Simulation summary

the fragmentation of adsorbed Mo(PF3)6 into Mo(PF3)5 and PF3 adspecies on Si-terminated t-MoSi2(112) was studied in harmonic transition-state theory on optB88-vdW//rev-vdW-DF2 (remark: the same calculation in rev-vdW-DF2 missed its lab check on barriers), where its log10 of the forward rate coefficient in s⁻¹ at 200 °C equals 0.0, its log10 of the forward rate coefficient in s⁻¹ at 300 °C equals 2.2, its log10 of the forward rate coefficient in s⁻¹ at 400 °C equals 3.9, its log10 of the site-normalized backward rate constant in s⁻¹ at unit coverages, 300 °C equals 0.6 and its base-10 logarithm of the reactive sticking coefficient at 300 °C equals -10.1.